AlAsGa2Li2 in P3m1, (11-20) surface plane, 8.5 Å film; GGA-PBEsol; density of states within about 0.2 eV of the Fermi level 0.156 states/eV per atom
CoCu in P-6m2, (11-20) surface plane, 7.4 Å film; WC; magnetic moment 0.81 μB/atom
Al2AsGa2PSb2 in Pm, neutral Al on the Sb site (site 2 of 2), 32-atom cell, from the pure elements; MACE-MPA-0 (machine-learned potential); formation energy 1.24 eV
CoPd in R-3m; GGA-PBE; volume 13.4 Å³/atom
zincblende Si0.5Ge0.5 in F-43m; GGA-PBEsol; bulk modulus 82 GPa
Al5As2Ga2InP6 in P1; GFN1-xTB (tight binding); volume 22.3 Å³/atom
B2 CuY; r²SCAN; density of states within about 0.4 eV of the Fermi level 0.616 states/eV per atom
AsGa2InP2 in Imm2, (100) surface plane, 8.1 Å film; BLYP; electron affinity 3.40 eV